Simulation summary

the gas-phase dissociation La(iPrCp)2⁺ (rearranged) → La(iPrCp)⁺ (rearranged) + iPrCp; ωB97M-V//ωB97X-D3(BJ) (remark: not checked against measurements); D(0 K) 4.80 eV
dissociation of WClBr₄⁻ into WBr₄ and Cl⁻ in the gas phase; ωB97M-V//ωB97X-D3(BJ) (remark: not checked against measurements; far from the other functionals); D(0 K) 2.67 eV
dissociation of IrOCl₂⁻ into IrCl₂ and O⁻ in the gas phase; ωB97M-V//ωB97X-D3(BJ) (remark: not checked against measurements; unsure, as CCSD(T) disagrees); D(0 K) 5.41 eV
H atom loss from gas-phase CH$_2$SH⁻ to give HSCH⁻, parent molecule: sulfanylmethyl radical; ωB97M-V//ωB97X-D3(BJ) (remark: not checked against measurements); D(0 K) 3.89 eV
removal of one neutral fluorine atom from a free, rearranged CH$_2$FCH$_2$⁺ ion to leave C$_2$H$_4$⁺, parent molecule: 2-fluoroethyl radical; ωB97M-V//ωB97X-D3(BJ) (remark: not checked against measurements); D(0 K) 4.66 eV
Br⁻ + YBr(NH$_2$) dissociation channel of isolated YBr$_2$(NH$_2$)⁻; ωB97M-V//ωB97X-D3(BJ) (remark: not checked against measurements); D(0 K) 2.53 eV
gas-phase dissociation Ni(dmap)⁺ → Ni + dmap⁺ (rearranged), dmap: 1-dimethylamino-2-propoxo; ωB97M-V//ωB97X-D3(BJ) (remark: not checked against measurements; the double hybrid and the other functionals disagree); D(0 K) 2.09 eV
gas-phase dissociation TiCl3(OCH2CF3)⁺ (rearranged) → TiCl3⁺ + OCH2CF3; ωB97M-V//ωB97X-D3(BJ) (remark: not checked against measurements); D(0 K) 2.27 eV
gas-phase elimination of atomic oxygen from GaOCl⁺ yielding GaCl⁺; ωB97M-V//ωB97X-D3(BJ) (remark: not checked against measurements); D(0 K) 2.81 eV
the gas-phase dissociation Ir(acac)(C4H6)⁺ → Ir(acac)⁺ + 1,3-C4H6, acac: acetylacetonato, ligand: butadiene; ωB97M-V//ωB97X-D3(BJ) (remark: not checked against measurements; includes a large, rough spin-orbit shift); D(0 K) 3.90 eV
gas-phase dissociation AsH(NMe2)⁺ → AsH + NMe2⁺; ωB97M-V//ωB97X-D3(BJ) (remark: not checked against measurements; a ground state's spin is unsure; the ion is taken intact, though it has a lower isomer); D(0 K) 4.39 eV
the gas-phase dissociation WH2Cl⁺ → WHCl⁺ + H; ωB97M-V//ωB97X-D3(BJ) (remark: not checked against measurements); D(0 K) 2.73 eV
H⁻ + TiH dissociation channel of isolated TiH$_2$⁻; ωB97M-V//ωB97X-D3(BJ) (remark: not checked against measurements; a ground state's spin is unsure); D(0 K) 2.53 eV
gas-phase dissociation MoH2Cl4⁺ (in loosely held pieces) → MoHCl4⁺ (rearranged) + H; ωB97M-V//ωB97X-D3(BJ) (remark: not checked against measurements); D(0 K) 2.27 eV
gas-phase dissociation MgCl(SMe)⁺ → MgCl⁺ + SMe; ωB97M-V//ωB97X-D3(BJ) (remark: not checked against measurements); D(0 K) 2.04 eV
ScCl$_3$⁺ + CO dissociation channel of isolated ScCl$_3$(CO)⁺; ωB97M-V//ωB97X-D3(BJ) (remark: not checked against measurements); D(0 K) 0.95 eV
gas-phase dissociation Ti(MeCp)F3⁺ → TiF3 + MeCp⁺; ωB97M-V//ωB97X-D3(BJ) (remark: not checked against measurements; a ground state's spin is unsure); D(0 K) 1.99 eV
gas-phase dissociation YCl2(NEtMe)⁺ (rearranged) → YCl2⁺ + NEtMe; ωB97M-V//ωB97X-D3(BJ) (remark: not checked against measurements); D(0 K) 2.66 eV
gas-phase fragmentation of the Cd(OH)$_2$⁻ anion to Cd(OH)⁻ and neutral OH; ωB97M-V//ωB97X-D3(BJ) (remark: not checked against measurements); D(0 K) 2.45 eV
the gas-phase dissociation HfF4(NCMe)⁻ → HfF3(NCMe) + F⁻, NCMe: acetonitrile; ωB97M-V//ωB97X-D3(BJ) (remark: not checked against measurements); D(0 K) 3.97 eV
gas-phase reaction IrF(NH$_2$)⁻ → IrF + NH$_2$⁻; ωB97M-V//ωB97X-D3(BJ) (remark: not checked against measurements; includes a large, rough spin-orbit shift); D(0 K) 4.85 eV
gas-phase dissociation GaMe(NHMe)⁺ → Ga(NHMe)⁺ + CH3; ωB97M-V//ωB97X-D3(BJ) (remark: not checked against measurements); D(0 K) 2.76 eV
gas-phase fragmentation of the Ru(CO)$_3$(N$_2$)⁻ anion to Ru(CO)$_3$⁻ and neutral N$_2$; ωB97M-V//ωB97X-D3(BJ) (remark: not checked against measurements); D(0 K) 0.56 eV
the gas-phase dissociation Si(vinyl)Cl⁺ → Si(vinyl)⁺ + Cl; ωB97M-V//ωB97X-D3(BJ) (remark: not checked against measurements); D(0 K) 2.64 eV